First-principles data

Within HSE06 hybrid DFT, Si_N in GaN (most stable configuration of each charge state) (remark: not checked against measurements) is found to have a change in defect formation energy at -1.5% volumetric strain under hydrostatic deformation, charge state -1, Fermi level at the VBM of 352 meV, a change in defect formation energy at +1.5% volumetric strain under hydrostatic deformation, charge state -1, Fermi level at the VBM of -346 meV, a change in defect formation energy at -2% biaxial strain in the (001) plane for charge state -1, with the Fermi level at the VBM of 618 meV, a change in defect formation energy at +2% biaxial strain in the (001) plane for charge state -1, with the Fermi level at the VBM of -757 meV, a change in defect formation energy at -1% strain under uniaxial stress along [100] for charge state -1, most favorable orientation, Fermi level at the VBM of 66 meV and a change in defect formation energy at +1% strain under uniaxial stress along [100] for charge state -1, most favorable orientation, Fermi level at the VBM of -144 meV.
Within HSE06 hybrid DFT, the (O_N + O_N) complex in zincblende BN (most stable configuration of each charge state) (remark: not checked against measurements) is found to have a ΔEf (q = 0) at a hydrostatic volume change ΔV/V0 = -1.5% of 151 meV, a ΔEf (q = 0) at a hydrostatic volume change ΔV/V0 = +1.5% of -152 meV, an E_f(ε) − E_f(0) for charge state q = 0, biaxial strain ε = -2% in the (001) plane, most favorable orientation of -75 meV, an E_f(ε) − E_f(0) for charge state q = 0, biaxial strain ε = +2% in the (001) plane, most favorable orientation of -503 meV, a change in defect formation energy at -1% strain under uniaxial stress along [110] for charge state 0, most favorable orientation of -59 meV and a change in defect formation energy at +1% strain under uniaxial stress along [110] for charge state 0, most favorable orientation of -306 meV.
Within HSE06 hybrid DFT, the (Si_C + Hᵢ) complex in C in Fd3̄m (most stable configuration of each charge state) is found to have a change in defect formation energy at -1.5% volumetric strain under hydrostatic deformation, charge state +1, Fermi level at the VBM of 563 meV, a change in defect formation energy at +1.5% volumetric strain under hydrostatic deformation, charge state +1, Fermi level at the VBM of -556 meV, a strain-induced change in formation energy of the defect in charge state +1 with the Fermi level at the valence band maximum, most favourable orientation, (001) biaxial strain of -2% of 1456 meV, a strain-induced change in formation energy of the defect in charge state +1 with the Fermi level at the valence band maximum, most favourable orientation, (001) biaxial strain of +2% of -1059 meV, a change in defect formation energy at -1% strain under uniaxial stress along [110] for charge state +1, most favorable orientation, Fermi level at the VBM of 312 meV and a change in defect formation energy at +1% strain under uniaxial stress along [110] for charge state +1, most favorable orientation, Fermi level at the VBM of -330 meV.
Va_Ga in β-Ga₂O₃ in C2/m (most stable configuration of each charge state) was studied in HSE06 hybrid DFT (remark: not checked against measurements), where its change in defect formation energy at -1.5% volumetric strain under hydrostatic deformation, charge state -3, Fermi level at the VBM equals 64 meV, its change in defect formation energy at +1.5% volumetric strain under hydrostatic deformation, charge state -3, Fermi level at the VBM equals -82 meV, its change in defect formation energy at -2% biaxial strain in the (001) plane for charge state -3, with the Fermi level at the VBM equals -136 meV, its change in defect formation energy at +2% biaxial strain in the (001) plane for charge state -3, with the Fermi level at the VBM equals -344 meV, its ΔE^f (q = -3, EF = Ev, σ ∥ [100], ε = -1%) equals 74 meV and its ΔE^f (q = -3, EF = Ev, σ ∥ [100], ε = +1%) equals -91 meV.
Within HSE06 hybrid DFT, interstitial Zn in diamond cubic Si in Fd-3m (in its lowest form at each charge) is found to have a change in defect formation energy at -1.5% volumetric strain under hydrostatic deformation, charge state +2, Fermi level at the VBM of 104 meV, a change in defect formation energy at +1.5% volumetric strain under hydrostatic deformation, charge state +2, Fermi level at the VBM of -100 meV, a change in defect formation energy at -2% biaxial strain in the (001) plane for charge state +2, with the Fermi level at the VBM of 363 meV, a change in defect formation energy at +2% biaxial strain in the (001) plane for charge state +2, with the Fermi level at the VBM of 165 meV, a ΔE^f (q = +2, EF = Ev, σ ∥ [110], ε = -1%) of 187 meV and a ΔE^f (q = +2, EF = Ev, σ ∥ [110], ε = +1%) of 39 meV.
The (C_N + Oᵢ) complex in β-Si₃N₄ (most stable configuration of each charge state) was studied in HSE06 hybrid DFT (remark: not checked against measurements), where its change in defect formation energy at -1.5% volumetric strain under hydrostatic deformation, charge state -1, Fermi level at the VBM equals 95 meV, its change in defect formation energy at +1.5% volumetric strain under hydrostatic deformation, charge state -1, Fermi level at the VBM equals -99 meV, its change in defect formation energy at -2% biaxial strain in the (001) plane for charge state -1, with the Fermi level at the VBM equals 0 meV, its change in defect formation energy at +2% biaxial strain in the (001) plane for charge state -1, with the Fermi level at the VBM equals -31 meV, its change in defect formation energy at -1% strain under uniaxial stress along [100] for charge state -1, most favorable orientation, Fermi level at the VBM equals -49 meV and its change in defect formation energy at +1% strain under uniaxial stress along [100] for charge state -1, most favorable orientation, Fermi level at the VBM equals -33 meV.
Be_Sc in L12 Al₃Sc was studied in DFT (PBEsol) (remark: not checked against measurements), where its ΔEf at a hydrostatic volume change ΔV/V0 = -1.5% equals -37 meV, its ΔEf at a hydrostatic volume change ΔV/V0 = +1.5% equals 32 meV, its ΔEf at -2% biaxial strain in the (001) plane, lowest-energy defect orientation equals -122 meV, its ΔEf at +2% biaxial strain in the (001) plane, lowest-energy defect orientation equals 32 meV, its formation energy at -1% strain under [100] uniaxial stress relative to the unstrained crystal, energetically most favourable orientation equals -22 meV and its formation energy at +1% strain under [100] uniaxial stress relative to the unstrained crystal, energetically most favourable orientation equals 3 meV.
The (F_C + P_C) complex in 4H-SiC in P6₃mc (most stable configuration of each charge state) was studied in HSE06 hybrid DFT (remark: not checked against measurements), where its change in defect formation energy at -1.5% volumetric strain under hydrostatic deformation, charge state +2, Fermi level at the VBM equals 327 meV, its change in defect formation energy at +1.5% volumetric strain under hydrostatic deformation, charge state +2, Fermi level at the VBM equals -321 meV, its change in defect formation energy at -2% biaxial strain in the (001) plane for charge state +2, with the Fermi level at the VBM equals 790 meV, its change in defect formation energy at +2% biaxial strain in the (001) plane for charge state +2, with the Fermi level at the VBM equals -517 meV, its change in defect formation energy at -1% strain under uniaxial stress along [100] for charge state +2, most favorable orientation, Fermi level at the VBM equals 105 meV and its change in defect formation energy at +1% strain under uniaxial stress along [100] for charge state +2, most favorable orientation, Fermi level at the VBM equals -155 meV.